At the ωB97M-V//ωB97X-D3(BJ) level, the gas-phase dissociation Ti(NMe2)3(SMe)⁺ → Ti(NMe2)3⁺ + SMe (remark: not checked against measurements) shows a dissociation energy D_0 of 1.82 eV.

At the rev-vdW-DF2 level, SiH2Cl2* dissociating into SiH2Cl* and Cl* on Ru/Si-terminated RuSi (CsCl type) (110) precovered with 2.1 trimethylenemethane per square nanometre (0.97 nm² cell, tmm: trimethylenemethane) (remark: this method missed its lab check on clean surfaces' barriers; the barrier may be far too high, as the path may not begin at the reactant's lowest pose) shows a reverse activation energy relative to the separately adsorbed products of 1.00 eV, a transition-state energy relative to the gas-phase reactant of -0.80 eV and a TS energy shift, covered minus clean surface, gas-referenced of -0.04 eV.

At the rev-vdW-DF2 level, the band of the bend of SiH bonded to three Ge (2 modes per cell) at the reacting site before the step H* + H* → H2(g) (at neighbouring atoms of two dimers in one row (Si-H and Si-H)) on otherwise clean Si0.25Ge0.75(001)-2×1 (slab model with a cell area of 2.5 nm²) (remark: not checked against measurements) shows an IR intensity per cell with the field normal to the surface of 0.2 km/mol.

According to HSE06 at r2SCAN's lattice, the (S_N–Be_Al) defect complex in wurtzite AlN (defect charge +1, Cs point symmetry) has a mean separation of the defect's beryllium atom from 2 neighbouring nitrogen atoms of 1.631 angstrom.

According to r2SCAN+rVV10, a C atom (in C2H6Al; bonded to 3 H and Al, and to W of the surface) of the adsorbed product of the step AlHMe2 → AlMe2* + H* on pristine tungsten (110) substrate (surface concentration Γ = 0.88 nm⁻²) (remark: the product may have lower forms) has a shortest C–H bond length of 1.09 angstrom, a longest C-H bond distance of 1.10 angstrom, a d_C-Al of 2.06 angstrom, an interatomic distance of the C-W bond (adsorbate to substrate) of 2.50 angstrom and a Δz above the uppermost heavy atom of the adsorbate-free surface of 2.6 angstrom.

According to LAK on r2SCAN geometries, an O atom (bonded to 2 Ga and 2 Zn; to 2 Ga and 1 Zn without the defect; 2.25 Å from the defect) at an O vacancy holding two H (charge 0; as two H on metals; the missing O was bonded to 1 Ga and 3 Zn; nearest metals Zn at 1.6 Å, Ga at 2.0 Å, Zn at 2.2 Å, Zn at 2.3 Å and Ga at 3.3 Å) in a-GaZnO (Ga:Zn = 1:5) (remark: such values missed their lab check; a learned potential made the glass) has a ¹⁷O QCC (C_Q) of -4.45 MHz.

At the r2SCAN molecular dynamics level, one impact of a neutral 50 eV Kr atom on fluorinated m-HfO2(-111) (18.3 F/nm²) (vertical incidence, aimed 0.1 Å from the highest Hf, line passing 0.54 Å from an F at z = +1.8 Å and 0.10 Å from an Hf at z = 0 (z up from the top), slab 0 K, depth below the host's top atom, negative above) (remark: one trajectory, not a mean) shows a ΔE_pot at 43.8 fs of 19.24 eV, a ΔE_pot at 55 fs of 18.23 eV, a ΔE_pot at 102.1 fs of 27.14 eV, a ΔE_pot at 125.1 fs of 27.76 eV, a ΔE_pot at 144.7 fs of 27.54 eV and a ΔE_pot at 186 fs of 25.76 eV.

According to RPBE, Pt solute atom at the [001] symmetric tilt Σ5 (310) grain boundary in face-centred cubic Rh (1 solute atom per 0.91 nm²) (remark: only its sign in r2SCAN was checked against measurements) has a Rice-Wang ΔW_sep per solute, no solute migration to a better surface site after cleavage (< 0 embrittling) of -0.14 eV.

According to rev-vdW-DF2//r2SCAN+rVV10, the etch step (*Ge)(*Si)(*SiF)SiF + F(g) → Si-F-Si, with the radical bridging the two atoms whose bond has parted (F• breaking the Si-Si dimer bond; Ge in place of one of the site's Si neighbours) on Si(100)-(2×1):F with one F on each dimer atom (in-plane supercell area: 1.18 nm2) (remark: not checked against measurements; the product isn't quite the equation's) has a product energy relative to the isolated reactants, at the most favourable site found of -4.14 eV.

According to HSE06, a C DB with three Si nearest neighbours near the interface of SiO2/4H-SiC, polar faces (0.8 Å into the 4H-SiC from interface 2, the C face, (000-1), of 4H-SiC against SiO2, total charge +1, reaction: among the atoms of C-H + H in a bond of the channel, a step that breaks C-H and Si-H and forms C-H and C-Si) (remark: one path at one site in one model; a more direct path may be much lower; this method missed its lab check) has an Ea (forward) of 0.87 eV.

According to r2SCAN, the (F_i–v_Ca) defect complex in Ca1 F2 (Fm-3m) (ground-state structure at each charge state q) (remark: not checked against measurements) has a defect relaxation volume in charge state -1 at EF = E_VBM of 13.9 Å3, a charge-state -1 relaxation volume, Fermi level pinned to the conduction band edge of 3.1 Å3, a dE_f/dε_∥ ((001) biaxial strain, tension positive, charge state -1, EF = E_VBM) of -111 meV/%, a rate of change of the formation energy with uniaxial-stress tensile strain along [110], q = -1, Fermi energy at the valence band edge, lowest value over orientations of -47 meV/% and a maximum strain derivative of the defect formation energy over orientations, uniaxial tension along [110], charge state -1, Fermi level at the VBM of -12 meV/%.

According to HSE06 ΔSCF on r2SCAN+rVV10 geometries, a C atom (in a molecule with no bond to the surface; bonded to 3 H and N) of intact adsorbed HNEtMe on hydroxylated α-cristobalite SiO2(101) (single silanols, 4.9 OH/nm²) (surface concentration Γ = 0.61 nm⁻²) (remark: not checked against measurements; at best metastable, as a reacted form is lower) has a core-level C 1s binding-energy shift (relative to C bonded to 3 H and N in gaseous HNEtMe) of 0.37 eV.

At the HSE06 on r2SCAN geometries level, an O atom (bonded to 3 In and 1 Zn; 2.91 Å from the defect) at interstitial H (charge +1; as a hydroxyl; nearest metals Zn at 2.4 Å, Zn at 2.5 Å, Zn at 2.5 Å, In at 2.6 Å and In at 2.7 Å) in amorphous indium gallium zinc oxide with an atomic ratio of In:Ga:Zn = 5:1:3 (remark: such values missed their lab check; a learned potential made the glass; the structure isn't a minimum in HSE06; includes a lasting rearrangement of the glass) shows a ¹⁷O QCC (C_Q) of 4.40 MHz.

According to DD-r2SCAN, the point defect C_O in monoclinic ZrO2 (3-coordinate O site, mean O–Zr bond length 2.09 Å, spin-only moments 0 μB (charge +6) and 1 μB (charge +5)) (remark: it has rearranged away from the named sites; one charge is never the lowest (negative U); an unsure charge correction) has an E(+6/+5) - E_VBM of 3.32 eV and an E_CBM - E(+6/+5) of 2.69 eV.

At the harmonic transition-state theory on RPBE//rev-vdW-DF2 level, the splitting of surface-bound SiCl4 into surface-bound SiCl3 and Cl on the Co/Si-terminated (100) face of CoSi already carrying 13.7 adsorbed silicon atoms per square nanometer (periodic surface cell of 1.17 square nanometres) (remark: the saddle is mainly another motion than the bond's breaking; may be too fast, as any rise to the separated fragments isn't counted) shows a log10 of the reactive sticking coefficient at 300 °C of -14.0.

At the HSE06 level, interstitial H in amorphous Sn-Zn-O with an Sn/Zn atomic ratio of 1/2 (averaged across samples) (remark: a learned potential made the glass; not checked against measurements; the RPA puts such levels lower in energy) shows an E_CBM − ε(+1/-1) for the lowest-energy site at each q (hydride only at q = -1) of -0.79 eV.

At the LAK with a full core hole on r2SCAN geometries level, an O atom (neighbours Zn at 1.84 Å (which has 3 O), Zn at 1.89 Å (4 O), In at 2.02 Å (5 O); 3.56 Å from the defect) at an O vacancy (charge 0; the missing O was bonded to 1 In and 3 Zn; nearest metals Zn at 1.7 Å, In at 2.4 Å, Zn at 2.4 Å, Zn at 2.7 Å and Zn at 3.0 Å) in amorphous In-Zn oxide (In:Zn = 1:2) (1 eV broadening, energy scale calibrated to ZnO's measured peak) (remark: not checked against measurements; a learned potential made the glass) shows an O K-edge absorption cross section at the 1st of 3 peaks of 0.65 Mb, an O K-edge absorption cross section at the 2nd of 3 peaks of 1.03 Mb and a photoabsorption cross-section σ at the 3rd of 3 O K-edge peaks of 0.53 Mb.

At the r2SCAN level, an O atom (bonded to 2 In and 2 Zn; 3.93 Å from the defect) at an O vacancy (charge +2; the missing O was bonded to 2 In and 1 Zn; nearest metals Zn at 2.3 Å, In at 2.3 Å, In at 2.8 Å, In at 3.1 Å and In at 3.2 Å) in amorphous In-Ga-Zn oxide (In:Ga:Zn = 2:1:3) (remark: such values missed their lab check; a learned potential made the glass) shows a ¹⁷O QCC (C_Q) of 3.26 MHz and an EFG asymmetry parameter η of 0.15.

According to r2SCAN, an In atom (bonded to 5 O; 2.80 Å from the defect) at an O vacancy (charge +2; the missing O was bonded to 3 In and 1 Ga; nearest metals In at 2.0 Å, In at 2.2 Å, Ga at 2.4 Å, In at 2.8 Å and Zn at 3.6 Å) in low-density amorphous InGaZnO4 (4.75 g/cm³) (remark: not checked against measurements; a learned potential made the glass; includes a lasting rearrangement of the glass; without the cell's charged background, about 0.2 eV higher per unit of positive charge; with the core hole its sign may differ) has an In 1s XPS binding energy shift (initial-state approximation) referenced to the mean of all In sites in the defect-free film of 0.64 eV and an In 1s binding energy shift in the initial-state approximation, relative to the same atom without the defect of 0.12 eV.

According to HSE06 ΔSCF on r2SCAN geometries, the point defect Ni_Al in rhombohedral LaAlO3 (charge +1, atom: O with 1 Ni at 1.88 Å, 1 Al at 1.98 Å and 4 La at 2.50 to 2.90 Å, 1.9 Å from the defect) (remark: such values missed their lab check) has a change in oxygen 1s binding energy from its perfect-crystal value of 0.28 eV.

At the r2SCAN level, the point defect Li_Ti in C2 Si1 Ti3 (P6_3/mmc) (most stable of the symmetry-inequivalent sites) shows a QTAIM atomic charge q(Li) of 0.86 e, a magnetic moment on the Li atom of 0 Bohr magnetons, an Ω_rel of 1.1 Å3, a shortest Li-C interatomic distance of 2.11 angstrom and a shortest Li-Si interatomic distance of 2.73 angstrom.

At the PBEsol on r2SCAN geometries level, the point defect Fe_C in Al1 C1 Ta2 (P6_3/mmc) (remark: not checked against measurements) shows a dissolution energy of Fe with bulk Fe and diamond as reference states of 5.33 eV.

At the r2SCAN level, a Zn atom (bonded to 6 O; to 5 O without the defect; 3.52 Å from the defect) at interstitial H (charge -1; as a hydroxyl; nearest metals Ga at 2.3 Å, Ga at 2.6 Å, Ga at 2.7 Å, Zn at 3.0 Å and Ga at 3.2 Å) in a-GaZnO (Ga:Zn = 5:1) (remark: not checked against measurements; a learned potential made the glass; metals trap two of the electrons; includes a lasting rearrangement of the glass; without the cell's charged background, about 0.2 eV higher per unit of positive charge; with the core hole its sign may differ) shows a Zn 1s XPS binding energy shift (initial-state approximation) referenced to the mean of all Zn sites in the defect-free film of -0.31 eV and a Zn 1s binding energy shift in the initial-state approximation, relative to the same atom without the defect of -0.22 eV.

According to r2SCAN, layered hexagonal phase of Al0.67Sc0.33N containing zinc at 2.08% and hafnium at 2.08% of the cation sites, constrained to stay flat (fully relaxed, single Al30Sc16HfZnN48 SQS) (remark: the same calculation in HSE06 missed its lab check) has a calculated Eg (counting any defect levels) of 2.0 eV.